Computed values

Experimentally, BiSeBr (Pnma) has an optical gap of 1.54 eV (light polarised E perpendicular to c). BiSeBr (#186) was studied in QSGW, where its calculated band gap equals 2.4 eV. ZrPt2In5 (#139) (at the lattice parameters of ZrNi2In5) was studied in rMS-RPBEl, where its calculated band gap equals 0.0 eV. Within PBEsol+DMFT, LaMnSiN (#129) (uniaxial strain ∥ [001]: -1.2%) is found to have a calculated band gap of 0.0 eV. Within LDA, Pb2Sn2SeTe3 (C2/m) is found to have a calculated band gap of 0.2 eV.